DFT results

Task: estimate the PET-OMAD-S (machine-learned potential) result for Sn3Si7 (R3m) (+3% strain along the [11-20] axis, no transverse cell relaxation).
Answer: strain energy per atom 7.317 meV per atom and σ_uniaxial (tensile > 0) 3.204 GPa

Task: estimate the DFT-LDA result for TiO2 (Pnma) (+1.5% biaxial strain parallel to (001)) (remark: doubtful).
Answer: harmonic average of the effective mass of holes over crystal directions 1.962 mₑ
When unstrained TiO2 (anatase, I41/amd) is measured, the hole mass is 0.8 m_e (298 K).

Q: What does HSE give for TiGeSiO6 (P2) (-1% biaxial strain in the (001) plane)?
A: The calculated minimum direct band gap is 6.180 eV.

Q: What does MACE-MPA-0 (machine-learned potential) give for NbMo3N4 (P-6m2) (P-6m2-ordered, unlike-pair fraction 12%)?
A: The bulk modulus B is 378 GPa.